Crystal; Case; Functional; Remark; Result
amorphous HfO2 with 6.7 OH per nm²; "reaction GaCl3 → GaCl2* + Cl* at a full inhibitor layer of aniline (bound by aniline + OH* → C6H6N* + H2O; 4.2 per nm²), less one molecule per cell,, 1.19 nm² cell"; optB88-vdW//r2SCAN+rVV10; "not checked against measurements; one patch of a glass that a learned potential made"; "transition-state level, with the zero of energy at the separated reactants -0.69 eV; barrier height measured from the adsorbed state 0.50 eV; ΔE_TS = E_TS(with inhibitor) − E_TS(without inhibitor), best site on each surface 0.84 eV"
TiN (100), bare; "reaction [C5H7O2]* + Zr(NMe2)4 → NMe2* + [C5H7O2]Zr(NMe2)3* (Zr(NMe2)4 = tetrakis(dimethylamido)zirconium) at a full inhibitor layer of acetylacetone (enol) (bound by Hacac → C5H7O2* + ½ H2; 3.4 per nm²), less one molecule per cell,, 1.78 nm² periodic slab, gas held at 10 Pa"; transition-state theory on optB88-vdW//r2SCAN+rVV10; "not checked against measurements; from a constrained structure, not a true saddle; the top may be a constrained point on the way into the layer; with estimated vibrations"; "Arrhenius activation energy for reaction from the adsorbed state (250 °C) 1.69 eV; base-10 logarithm of the unimolecular rate constant from the adsorbed state in s⁻¹ at 250 °C -8.8; log10 of forward reaction events per site per second at 250 °C, disregarding the reverse reaction -16.1"
OH-terminated amorphous SiO₂ (4.1 OH nm⁻²); reaction O-H* + Cu(dmap)2 → O-Cu(dmap)* + Hdmap (Cu(dmap)2 = bis(1-dimethylamino-2-propoxo)copper), 1.45 nm² periodic slab, gas held at 10 Pa; transition-state theory on optB88-vdW//r2SCAN+rVV10; "r2SCAN+rVV10 missed its lab check on sticking probabilities; no saddle was found; one patch of a glass that a learned potential made; the slab has a lower form"; decadic logarithm of the reaction probability per incident molecule at 250 °C 0.0